First-principles data

* W₂TiMoS₈ (space group Pmm2): SevenNet-0 (machine-learned potential) (remark: doubtful: it includes the strain energy of another functional's geometry) formation energy from the elements -1.0 eV per atom
* UBi (space group Pm-3m): DFT-r2SCAN formation energy from the elements -0.3 eV per atom; vs measured: UBi (Fm-3m): formation enthalpy -73.6 kJ/mol, or -0.381 eV/atom (298 K)
* Ga₅Al₃P₅As₃ (space group Pm): DFT-r2SCAN formation energy from the elements -0.4 eV per atom
* PbCdSn2Se4 (space group P2/m): DFT-HSE06 formation energy from the elements -0.5 eV per atom
* La2Dy2Ge2O (space group I4/mmm): SevenNet-0 (machine-learned potential) formation energy from the elements -1.5 eV per atom
* InB₅P₃As₃ (space group Cm): SevenNet-0 (machine-learned potential) formation energy from the elements -0.1 eV per atom
* Hg4Cd3Se2Te5 (space group R3m): PET-OMAD-S (machine-learned potential) formation energy from the elements -0.3 eV per atom
* Sr₂Au₆Pb (space group Fm3̄m): DFT-HSE06 (remark: doubtful: it includes the strain energy of another functional's geometry) formation energy from the elements -0.4 eV per atom
* TiNbO4 (space group I-4m2): SevenNet-l3i5 (machine-learned potential) formation energy from the elements -2.7 eV per atom
* Zr₂Ti₄TaMoGe₄ (space group I4mm): N12 formation energy from the elements -0.7 eV per atom
* C₅H₄N₂O₃Se₂ (space group P1̄): rVV10 formation energy from the elements -0.4 eV per atom
* Sr₂AuCd₃ (space group Imm2): WC formation energy from the elements -0.4 eV per atom